Computed values

Within r²SCAN+rVV10, scandium triformate (R-3c, no. 167) is found to have an O 2p PDOS per atom integrated over occupied states of 4.7 and a normalized first moment of the occupied O 2p projected density of states about the VBM of -2.90 eV.

Within r2SCAN, MoBa2N3 (Cmce, no. 64) is found to have a volume of 20 Å3/atom.

Within r²SCAN+rVV10, UI2Br4 (P-1, no. 2) is found to have a nearest-neighbour bond length d(U–Br) of 2.63 Å and a nearest-neighbour bond length d(U–I) of 2.85 Å.

AgMnF6 (I4/mmm) was studied in r²SCAN+U, where its electron DOS effective mass equals 1.8 m0, its conduction-band effective DOS at 300 K equals 6.3e+19 cm^-3, its ΔE to next CB (same spin) equals 2.60 eV, its effective hole mass equals 0.93 m0, its density of states effective mass of holes equals 2.2 m0 and its effective density of states for holes at T = 300 K equals 8.2e+19 cm^-3.

Within r2SCAN, GaCuPd2 (I4/mmm, no. 139) is found to have an average Bader charge of Pd of -0.41 e, an average Bader charge of Cu of 0.21 e and an average Bader charge of Ga of 0.62 e.

Fe5VHf2B2 (P4/mbm, no. 127) was studied in r2SCAN, where its volume equals 11 Å3/atom.

Within r²SCAN+rVV10, Ba2GaBi5 (I4mm) is found to have a density of states at the Fermi level with spin-orbit coupling of 0.47 per eV per atom.

TaZr2 (Cm, no. 8) was studied in r2SCAN, where its ε″ (interband, 3 eV) equals 15 and its ε″ (interband, 5 eV) equals 13.

In2Pd9Zr (P4/mmm, no. 123) was studied in r2SCAN, where its reflectivity (450 nm) equals 60 %, its reflectivity (550 nm) equals 68 %, its reflectivity (633 nm) equals 59 % and its reflectivity (650 nm) equals 58 %.

Sn4Au3CuCa2 (P-4m2, no. 115) was studied in r2SCAN, where its average Bader charge of Ca equals 1.46 e, its average Bader charge of Cu equals -0.21 e, its average Bader charge of Au equals -1.14 e and its average Bader charge of Sn equals 0.18 e.

ZrVO4 (I41md) was studied in r²SCAN+U, where its ΔE_hull equals 104 meV per atom and its volumetric mass density equals 5.03 g/cc.

C12H12N2O2S (P-1) was studied in r²SCAN+rVV10 shifted to the HSE06 gap, where its optical absorption edge at 1 μm⁻¹ (direct transitions only) equals 2.89 eV, its theoretical absorption onset relative to the band gap equals 0.15 eV, its optical absorption edge at 10 μm⁻¹ (direct transitions only) equals 3.02 eV, its α_direct at λ = 589 nm equals 0.00 per μm and its photovoltaic efficiency limit of a 0.5 μm film from direct optical transitions equals 5.5 %.